Compound & Space group & Theory & Mean ε2 over 800–2500 nm (interband only, no Drude term) \\
\hline
Au$_4$Zn & I4/m & DFT (r2SCAN) & 15 \\
Ti$_3$CS$_3$ & P2$_1$/m & DFT (r2SCAN) & 15 \\
ZrZn2Si & P4/mmm & DFT (r2SCAN) & 16 \\
Ti$_3$Ru$_2$Rh & P4/mmm & DFT (r2SCAN) & 28 \\
RuIr2Zn & P4/mmm & DFT (r2SCAN) & 66 \\
Co$_3$NiB$_4$ & Pm & DFT (r2SCAN) & 31 \\
Ru5CuGa6 & Immm & DFT (r2SCAN) & 29 \\
LaMgPd$_4$Zn$_2$ & R-3m & DFT (r2SCAN) & 45 \\